First-principles data

Crystal, Space group, System, Method, Remark, Result
platinum, #225, "free-standing [110] NW (diameter 0.98 nm), 14 atoms per unit cell, T = 300 K, transport along the wire axis", PBEsol + non-self-consistent spin-orbit coupling, not checked against measurements, ballistic conductance (Fermi level shifted by -0.2 eV) 12.4 G₀; ballistic conductance (Fermi level shifted by -0.1 eV) 13.0 G₀; ballistic conductance (Fermi level shifted by +0.1 eV) 13.0 G₀; ballistic conductance (Fermi level shifted by +0.2 eV) 12.8 G₀
Mo, Im-3m, "in tension along [110], other stresses relaxed", RPBE, not checked against measurements; in r2SCAN an instability sets in before the peak, engineering tensile strain at the peak stress 30 %
the gas-phase reaction InEt2 → InEt + Et, -, -, PBE0-D3(BJ), -, In-C distance to the leaving ligand in the reactant 2.220 Å; total Wiberg-Mayer bond order to the leaving ligand 0.84; relaxed force constant of the bond that breaks 139 N/m; Bader charge on the leaving ligand in the reactant -0.36 e; electronic dissociation energy to unrelaxed fragments 136 kJ/mol
melt-quenched amorphous InGaZnO4 (quench rate 270 K/ps), -, "O atom (bonded to 2 In and 1 Ga; 3.88 Å from the defect) at interstitial H (charge -1; as a hydroxyl; nearest metals Ga at 2.4 Å, In at 2.5 Å, Zn at 2.6 Å, In at 2.7 Å and Zn at 2.7 Å)", LAK on r²SCAN geometries, "such values missed their lab check; a learned potential made the glass; it may ionize in a larger cell; metals trap two of the electrons, and in HSE06 such forms are almost never as stable as charge +1; includes a lasting rearrangement of the glass", quadrupole coupling C_Q of ¹⁷O 4.97 MHz
reaction Ti(N(CH3)2)2* → Ti(N(CH3)2)* + N(CH3)2* on Si-terminated C49-TiSi2(021) (axes a < c < b), -, -, harmonic transition-state theory on r²SCAN+rVV10//rev-vdW-DF2, the same calculation in rev-vdW-DF2 missed its lab check on barriers, "log10 of the forward rate constant in s⁻¹ (200 °C) 9.3; log10 of the forward rate constant in s⁻¹ (300 °C) 10.0; log10 of the forward rate constant in s⁻¹ (400 °C) 10.5; log10 of the backward rate constant in s⁻¹ (300 °C, per site at unit coverages) 7.2"
(0001) facet of wurtzite-type ZnO bearing 5.6 bridging hydroxyl (OH) groups per square nanometer, -, "MoO2Cl2 adsorbed, A = 1.08 nm² per cell", ωB97M-V//r²SCAN+rVV10, not checked against measurements; includes a rearrangement of the surface; the polar slab has an unscreened field, molecular adsorption energy (negative if bound) -3.55 eV
Σ3 [1-10] asymmetric tilt grain boundary with (771)/(113) boundary planes in fcc Ir, -, -, r2SCAN meta-GGA, -, "radius of the largest interstitial hole, to the nearest nucleus 2.08 Å"
asymmetrical (0 0 1)/(-7 7 2) tilt grain boundary formed by a 78.6° relative rotation around [110] in the CsCl-type phase of NiAl, -, -, r2SCAN meta-GGA, not checked against measurements, grain boundary energy 1.17 J/m²
RuCl4* + AlCl2* → AlCl3* + RuCl3* on RuAl(100) (Al termination), -, -, rev-vdW-DF2, "the saddle is only one stage's, and another may be higher; DFT didn't follow the whole path", Ru-Cl distance in the transition state (breaking bond) 2.46 Å; Cl-Al distance in the transition state (forming bond) 3.56 Å; magnitude of the transition state's imaginary frequency (rigid slab) 6 cm-1; net Bader charge on the adsorbate in the transition state -2.54 e; zero-point correction to the forward barrier -0.01 eV
SiC, F-43m, intrinsic stacking fault on (111), r2SCAN meta-GGA, -, expansion normal to the fault 0.017 Å; step in an electron's potential energy across the fault (going towards the cation face) 0.250 eV
"one Au atom on free-standing monolayer h-BN with a V_B + 3 O complex (single B vacancy, 3 rim atoms replaced by O)", -, -, RPBE on r²SCAN+rVV10 geometries, not checked against measurements, barrier to pass through the sheet from where it lands 3.43 eV
ordered Hf0.5Zr0.5O2, #7, "point defect Ga_Hf, polar orthorhombic phase, Hf and Zr in alternate (001) planes, charge 0, spin 1/2, about C1 symmetry, nucleus: Ga with 6 O at 1.98 to 2.05 Å, part of the defect, 2.03 Å from the atom with the most spin", PBEsol on HSE06 geometries, "a lower, rearranged state exists; the isotropic part lacks core polarization", isotropic ⁶⁹Ga hyperfine coupling a -73.4 MHz; axial ⁶⁹Ga hyperfine coupling b (A∥ = a + 2b) 0.63 MHz
wurtzite-type ZnO with lithium substituted on 16.7% and boron on 16.7% of the cation sites, -, "cell and ions relaxed to zero stress, one Zn32Li8B8O48 SQS cell, single ferroelectric domain", r²SCAN+rVV10, -, clamped-ion piezoelectric constant e33 -0.51 C/m²; internal-strain part of the piezoelectric constant e33 1.86 C/m²; clamped-ion elastic constant C33 342 GPa
bare Ru(0001) surface, -, "bis(cyclopentadienyl)ruthenium adsorbed on a full inhibitor layer of butanethiol (bound by BuSH → C4H9S* + ½ H2; 5.7 per nm²), surface cell area 1.57 nm², p = 10 Pa", transition-state theory on rev-vdW-DF2//r²SCAN+rVV10, not checked against measurements; with estimated vibrations, "log10 of the equilibrium fractional coverage by the intact molecule, ignoring reactions (250 °C) -8.2"
"a-HfO2/a-SiO2 MIM structure (TiN(001) electrodes, added O dose of 1.7 × 10¹⁴ atoms/cm²)", -, Ti atom (bonded to 1 F at 1.98 Å and 5 N at 2.03 to 2.22 Å; bonded to the added F; in the electrode's outer plane against the amorphous HfO2) at interstitial F (1.8 Å into the amorphous HfO2 from the electrode's outer plane) in a stack, LAK ΔSCF on r²SCAN geometries, atoms' shifts narrowly missed their lab check; one small model of the interface; includes a wider rearrangement of the stack, "core-level Ti 2p3/2 binding energy (from the Fermi level, calibrated to one measured line) 455.24 eV; core-level Ti 2p binding-energy shift (relative to the mean line inside the electrode without the defect) 0.24 eV"
"bare Si(100), with buckled dimers (p(2×2))", -, "surface Si atom (bonded to 3 Si, and to S of the adsorbate; 0.2 Å below the adsorbate-free surface's top heavy atom) beside reacted MeSH (split into CH3S (on Si) and H (on Si)), coverage 0.85 per nm²", HSE06 ΔSCF on r²SCAN+rVV10 geometries, "its lab check passed, but had no case like this; other products may be lower", "core-level Si 2p3/2 binding energy (from the vacuum level of the adsorbate-free surface, calibrated to one measured line) 104.94 eV; core-level Si 2p3/2 binding-energy shift (relative to the substrate's own line) 0.65 eV"
an adlayer of TiCp on N/Ti-terminated TiN(100), -, 1.34 nm² cell, rev-vdW-DF2, -, mean Bader charge per adsorbate (5.2 per nm²) 0.19 e
fluorinated monoclinic HfO2(-111) surface at a F coverage of 18.3 nm⁻², -, "reaction Hf* + F* + Sn(acac)2(g) → Hf(acac)* + SnF(acac)(g) at a top Hf atom (originally bonded to already come out onto the surface, 6.3 Å from its site, and has 6 F), 1.31 nm² supercell with the surface rebuilt", HSE06-D3(BJ)//r²SCAN+rVV10, "not checked against measurements; the surface has many rebuilt forms, and lower ones may exist; the surface is metastable, as it has a lower form", reaction energy of the ligand's uptake -1.30 eV
sphalerite-structure Al0.67Sc0.33N:Gd (12.5 at.% of cations), -, "fully relaxed, single Al26Sc16Gd6N48 SQS", r2SCAN meta-GGA, the same calculation in HSE06 missed its lab check; 4f levels left out, computed band gap (counting any defect levels) 2.80 eV
monoclinic (P21/c) ZrO2 with Mo on 12.5% of the cation sites and compensating vacancies on 6.25% of the cation sites, -, "stress-free, one quasi-random Zr26Mo4O64 cell", DFT (PBEsol), -, mean static permittivity (at fixed strain) 22.8; lowest principal static permittivity (at fixed strain) 18.3; middle principal static permittivity (at fixed strain) 24.8; highest principal static permittivity (at fixed strain) 25.5
"silanol-terminated SiO2 (α-cristobalite, (101) face) with 4.9 single ≡Si–OH sites per nm²", -, "Sn atom (in a molecule with no bond to the surface; bonded to 4 N) of intact adsorbed Sn(NMe2)4, coverage = 0.61/nm2", PBEsol ΔSCF on r²SCAN+rVV10 geometries, not checked against measurements, core-level Sn 3d5/2 binding-energy shift (relative to Sn bonded to 4 N in gaseous Sn(NMe2)4) 1.24 eV
aluminum nitride, -, "point defect Pd_Al, neutral defect with 3 unpaired electrons, concentration 1 × 10²⁰ cm⁻³, directionally averaged", PBEsol (partly with r²SCAN force constants) + T-matrix and Boltzmann transport, the same calculation in r2SCAN missed its lab check; leaves out scattering by the defect's spin or reorientation, lattice thermal conductivity at 300 K (free paths limited by boundaries to 20 nm) 28.1 W/(m K); lattice thermal conductivity at 300 K (free paths limited by boundaries to 100 nm) 57.6 W/(m K); lattice thermal conductivity at 300 K (free paths limited by boundaries to 1000 nm) 87.3 W/(m K)
the gas-phase dissociative ionization e⁻ + RhCl2 → RhCl + Cl⁺ + 2 e⁻, -, -, B2GP-PLYP-D3(BJ)//ωB97X-D3(BJ), not checked against measurements, thermochemical threshold energy at 0 K 15.87 eV
the reaction Ta((CH3)3CN)(N(CH3)2)3* → Ta(N(CH3)2)3* + (CH3)3CN* on Si-terminated TaSi2(10-12), -, -, rev-vdW-DF2, this method missed its lab check, activation barrier from the adsorbed reactant 1.12 eV; energy of the transition state relative to the gas-phase reactant -1.18 eV